Simulation summary

| compound | space group | method | ρ_calc [g/cm3] | formation energy with respect to competing phases [meV/atom] | cohesive energy Ec [eV per atom] | electronic density of states at the Fermi level N(EF) [per eV per atom] |
|---|---|---|---|---|---|---|
| L12 Cu3Al | Pm-3m | DFT (r2SCAN) | 7.48 | 11 | 4.01 | 0.28 |